Calculated properties

formula, space group, method, result
Sr₂PaO₄, Pbam, DFT (r2SCAN), electron effective mass m_e* along the a direction 0.60 m_e; electron effective mass along b 0.78 m_e; effective electron mass in the c direction 0.82 m_e
scheelite-type DyNbO₄, -, DFT (r2SCAN), electron mass m* in the basal (ab) plane 2.1 m_e; effective electron mass in the c direction 27 m_e